1. MgO₂₄Rh₃S₆ (R3): r²SCAN incompressibility 64 GPa
2. Na3Pr2SmSe6 (C2/m): r²SCAN+rVV10 conduction-band density-of-states effective mass 1.2 mₑ, CB effective density of states at 300 K 3.4e+19 cm⁻³, ΔE to next CB 0.41 eV, mh 1.1 mₑ, density of states effective mass of holes 3.3 mₑ, effective density of states in the valence band at 300 K 1.5e+20 cm⁻³
3. KNbNd₂O₆ (C2/m): r²SCAN NN Nb–O separation 1.84 Å, NN Nd–O separation 2.32 Å, NN K–O separation 2.60 Å
4. Ba₂NNiPd (P4/mmm): r²SCAN average QTAIM charge of Ba 1.23 e, average QTAIM charge of Ni 0.12 e, average QTAIM charge of Pd -1.17 e, average QTAIM charge of N -1.40 e